{"compound": "2H-germanium", "system": "uniaxially strained by +2.4% along [11-20]", "method": "GFN1-xTB (tight binding)", "elastic strain energy [meV per atom]": 3.560, "uniaxial normal stress (compression negative) [GPa]": 1.857}
{"compound": "W2Se3S", "system": "2D sheet, isotropic in-plane strain of +1.2%", "method": "Stillinger-Weber (force field)", "elastic strain energy [meV per atom]": 4.102, "mean in-plane 2D stress (positive = tensile) [N/m]": 1.752}
{"compound": "L21 MnPd2Sb", "system": "uniaxially strained by -0.8% along [001]", "method": "MACE-MPA-0 (machine-learned potential)", "elastic strain energy [meV per atom]": 0.034, "uniaxial normal stress (compression negative) [GPa]": -0.079}
{"compound": "B3PSb2", "space_group": "P3m1", "system": "+2% biaxial strain in the (0001) plane, other dimensions held", "method": "SevenNet-0 (machine-learned potential)", "elastic strain energy [meV per atom]": 11.61, "mean in-plane stress σ_∥ (positive = tensile) [GPa]": 5.418}
{"compound": "SnO", "system": "sheet, -2% biaxial strain in its plane", "method": "SevenNet-l3i5 (machine-learned potential)", "elastic strain energy [meV per atom]": 6.970, "mean in-plane 2D stress (positive = tensile) [N/m]": -1.535}
{"compound": "Hf2Zr3N5", "space_group": "R-3m", "system": "-1.5% biaxial strain in the (0001) plane", "method": "PET-MAD-S 1.6 (machine-learned potential)", "elastic strain energy [meV per atom]": 6.053, "mean in-plane stress σ_∥ (positive = tensile) [GPa]": -5.462}
{"compound": "MgCd3S4", "space_group": "R3m, No. 160", "system": "uniaxially strained by +0.8% along [0001]", "method": "MACE-MPA-0 (machine-learned potential)", "elastic strain energy [meV per atom]": 0.324, "uniaxial normal stress (compression negative) [GPa]": 0.518}
{"compound": "Ga4AlN5", "space_group": "I-4m2, No. 119", "system": "(100) biaxial strain, ε = -1.5%", "method": "SevenNet-l3i5 (machine-learned potential)", "elastic strain energy [meV per atom]": 6.087, "mean in-plane stress σ_∥ (positive = tensile) [GPa]": -5.703}
{"compound": "Cd3SSeTe", "space_group": "P3m1, No. 156", "system": "(11-20) biaxial strain, ε = -2%", "method": "DFT-PBEsol", "elastic strain energy [meV per atom]": 5.648, "mean in-plane stress σ_∥ (positive = tensile) [GPa]": -1.468}
{"compound": "CrNiSb", "space_group": "P-62m", "system": "+1% biaxial strain in the (0001) plane, other dimensions held", "method": "PET-OMat-S (machine-learned potential)", "elastic strain energy [meV per atom]": 1.878, "mean in-plane stress σ_∥ (positive = tensile) [GPa]": 1.796}
{"compound": "ScInGa2O6", "space_group": "R3, No. 146", "system": "biaxially strained by +1.5% in the (0001) plane, cell otherwise fixed", "method": "DFT-PBEsol", "elastic strain energy [meV per atom]": 6.708, "mean in-plane stress σ_∥ (positive = tensile) [GPa]": 6.852}
{"compound": "WMoN2", "space_group": "P3m1, No. 156", "system": "applied [1-100]–[11-20] shear of +4.5%", "method": "PET-OMAD-S (machine-learned potential)", "elastic strain energy [meV per atom]": 10.40, "tangential stress [GPa]": 7.822}